DFT results

According to r²SCAN, ScAuZn4 in P6/mmm has a mean atoms-in-molecules (AIM) basin volume for Sc of 11.1 Å^3, a mean atoms-in-molecules (AIM) basin volume for Au of 22.6 Å^3 and a mean atoms-in-molecules (AIM) basin volume for Zn of 15.3 Å^3.
According to r²SCAN, Zr9O2N4 in P-3c1 has a mean atoms-in-molecules (AIM) basin volume for Zr of 16.3 Å^3, a mean atoms-in-molecules (AIM) basin volume for O of 10.7 Å^3 and a mean atoms-in-molecules (AIM) basin volume for N of 12.0 Å^3.
At the r²SCAN level, cesium rhodium sulfide (CsRh5S8) in C2/m shows a mean atoms-in-molecules (AIM) basin volume for Cs of 32.7 Å^3, a mean atoms-in-molecules (AIM) basin volume for Rh of 14.1 Å^3 and a mean atoms-in-molecules (AIM) basin volume for S of 20.6 Å^3.
At the r²SCAN level, CrMnCo2 in P4/mmm shows a mean atoms-in-molecules (AIM) basin volume for Cr of 10.3 Å^3, a mean atoms-in-molecules (AIM) basin volume for Mn of 10.5 Å^3 and a mean atoms-in-molecules (AIM) basin volume for Co of 12.5 Å^3.